Computed values

Task: estimate the HSE06 result for B-site Cr in c-boron nitride (charge -1, spin 2, about Cs symmetry, nucleus: B with 4 N at 1.50 to 1.59 Å, 2.59 Å from the atom with the most spin) (remark: in a test radical the isotropic part was over 25% off the all-electron value).
Answer: principal ¹¹B hyperfine coupling constant of smallest magnitude 1.06 MHz, intermediate-magnitude principal value of A(¹¹B) 1.07 MHz, principal ¹¹B hyperfine coupling constant with the largest absolute value 4.84 MHz and core contribution to A_iso(¹¹B) -0.16 MHz